At the PBEsol level, BeHg4Te5 (space group I-4) shows an atomic volume of 31.4 Å^3/atom.
According to HISS, PdRuZn2 (space group Fm-3m) has an atomic volume of 13.6 Å^3/atom.
According to BEEF-vdW, AgCl7Cs2 (space group I4/mmm) (+1.6% uniaxial strain along [001]) has an atomic volume of 34.7 Å^3/atom.
According to LDA, MgSnTe (space group F-43m) has an atomic volume of 30.3 Å^3/atom.